DFT results

scheelite-type strontium chromate was studied in r²SCAN, where its hole conductivity effective mass (directional harmonic mean) equals 2.983 m₀.
Within r²SCAN, BaPo (Fm-3m) is found to have a hole conductivity effective mass (directional harmonic mean) of 0.347 m₀.
Within WC, LiMgH3 (R-3) (remark: doubtful) is found to have a hole conductivity effective mass (directional harmonic mean) of 1.094 m₀.
In3Al2N2P3 (Imm2) was studied in r²SCAN (remark: doubtful), where its hole conductivity effective mass (directional harmonic mean) equals 0.241 m₀.